Simulation summary

When the reaction Rh(acac)(CO)* → Rh(acac)* + CO* on Al/Rh-terminated RhAl(110) (acac: acetylacetonate) is calculated with harmonic transition-state theory on optB88-vdW//rev-vdW-DF2 (remark: the same calculation in rev-vdW-DF2 missed its lab check on barriers; an earlier saddle may be higher), the lg(k_fwd/s⁻¹) at 200 °C is 7.7, the lg(k_fwd/s⁻¹) at 300 °C is 8.5, the lg(k_fwd/s⁻¹) at 400 °C is 9.1 and the log₁₀(k_−1/s⁻¹), reverse step, per site with θ = 1 for each reacting adsorbate, T = 300 °C is 9.6.